Calculated properties

crystal & system & theory & remark & result \\
\hline
a-InGaZnO4 cooled at a rate of 270 × 10¹² K/s & In atom (neighbours O at 2.04, 2.07, 2.10, 2.19 and 2.45 Å; nearest metal Zn at 2.87 Å; 6.17 Å from the defect) at an O vacancy holding one H (charge 0; as H on metal; the missing O was bonded to 2 In and 1 Zn; nearest metals In at 2.0 Å, Zn at 2.1 Å, In at 2.6 Å, Ga at 3.2 Å and Ga at 3.3 Å) & LAK on r2SCAN geometries & a learned potential made the glass; it may ionize in a larger cell; this form is never the stable one in HSE06 & net s spin on the atom (in its PAW sphere) 0.006 electrons; net p spin on the atom (in its PAW sphere) 0.002 electrons; net d spin on the atom (in its PAW sphere) 0.000 electrons \\
amorphous gallium zinc oxide with an atomic Ga:Zn ratio of 2:1 & Ga atom (neighbours O at 1.84, 1.91, 1.91, 1.96 and 2.06 Å; nearest metal Zn at 2.82 Å; 4.31 Å from the defect) at an O vacancy holding one H (charge 0; as H on metal; the missing O was bonded to 2 Ga and 1 Zn; nearest metals Ga at 1.7 Å, Ga at 1.9 Å, Zn at 2.0 Å, Zn at 3.1 Å and Ga at 3.3 Å) & DFT-r2SCAN & a learned potential made the glass; it may ionize in a larger cell; this form is never the stable one in HSE06 & net s spin on the atom (in its PAW sphere) 0.005 electrons; net p spin on the atom (in its PAW sphere) 0.003 electrons; net d spin on the atom (in its PAW sphere) 0.001 electrons \\
Ga2O3 (amorphous) & O atom (neighbours Ga at 1.84 Å (which has 3 O), Ga at 1.88 Å (5 O), Ga at 1.98 Å (3 O); 2.39 Å from the defect) at an O vacancy with one H 3.4 Å away (charge 0; as H on metal; the missing O was bonded to 3 Ga; the metals nearest to the vacant site are Ga at 2.2 Å, Ga at 2.4 Å, Ga at 2.6 Å, Ga at 3.1 Å and Ga at 3.3 Å) & DFT-r2SCAN & a learned potential made the glass; this form is never the stable one in HSE06 & net s spin on the atom (in its PAW sphere) 0.009 electrons; net p spin on the atom (in its PAW sphere) 0.050 electrons \\
non-crystalline In–Ga–Zn oxide with [In]:[Ga]:[Zn] = 2:3:1 & In atom (neighbours O at 2.09, 2.14, 2.15, 2.17 and 2.17 Å; nearest metal Zn at 3.09 Å; 6.31 Å from the defect) at an O vacancy holding one H (charge 0; as H on metal; the missing O was bonded to 1 In and 2 Ga; nearest metals Ga at 1.8 Å, Ga at 2.0 Å, In at 2.5 Å, In at 2.6 Å and Ga at 3.5 Å) & HSE06 on r2SCAN geometries & a learned potential made the glass; it may ionize in a larger cell; this form is never the stable one in HSE06 & net s spin on the atom (in its PAW sphere) 0.006 electrons; net p spin on the atom (in its PAW sphere) 0.001 electrons; net d spin on the atom (in its PAW sphere) 0.000 electrons \\